crystal  space group  method  remark  enthalpy of formation [eV/atom]  lab value
TaTi₃C₂V₂  Pmm2  PBEsol  -  0.15  -
Pb4MnSe2Te3  I4mm  r2SCAN  not the ground state  -0.54  -
Pd4InSn2Sb  Pmm2  HSE06  -  -0.57  -
Au2ZnIn3  Pn-3m  HSE06  -  -0.23  -
ZrAgAl  Imma  PET-MAD-S 1.6 (machine-learned potential)  -  -0.34  -
HfNbC2  P4/mmm  MACE-MPA-0 (machine-learned potential)  -  -0.80  -
Ca₂MgSi₂Se₇  P4̄2₁m  SevenNet-l3i5 (machine-learned potential)  -  -1.06  -
Ba4Ge3O10  I4/mmm  PBEsol  -  -2.36  -
InGeBi  Cm  OFR2  doubtful: it includes the strain energy of another functional's geometry  0.15  -
BiAsSe  Pnma  PET-OMAD-S (machine-learned potential)  -  -0.15  -
PdAgSn  P4/nmm  r2SCAN  -  -0.20  -
Mg2Zn3Te2O3  P1  PBEsol  -  -1.22  -
TaPt2Pd  Pmmn  r2SCAN+rVV10  doubtful: it includes the strain energy of another functional's geometry  -0.73  -
ordered Hf₀.₂Ti₀.₈N  I4/mmm  TM  doubtful: it includes the strain energy of another functional's geometry  -1.83  -
CrSe  P63/mmc  HSE06  doubtful: it includes the strain energy of another functional's geometry  -0.68  -
Pt₂Si₃  P3̄m1  SevenNet-0 (machine-learned potential)  -  -0.42  -
ordered Cd₀.₁₂₅Hg₀.₈₇₅S₀.₇₅Se₀.₂₅  P3m1  r2SCAN  doubtful  -0.27  -
Li2PbF6  P321  PBEsol  -  -2.39  -
TiTaNiAl5  P4/mmm  r2SCAN  -  -0.29  -
NbGe₂O₆  P3̄1m  TPSS  doubtful: it includes the strain energy of another functional's geometry  -1.86  -
LiTaO2  R3m  SevenNet-l3i5 (machine-learned potential)  -  -2.28  -
BaIn  Cmcm  r2SCAN  doubtful: it relaxed to a cell whose proportions differ from the given one's by over 8%  -0.54  -
HfSi  P63/mmc  r2SCAN  -  -0.20  HfSi (Pnma): formation enthalpy -34 kcal/mol (298 K, listed as formation energy)
Ti₄NiAl₅  P4/mmm  PET-OMat-S (machine-learned potential)  -  -0.47  -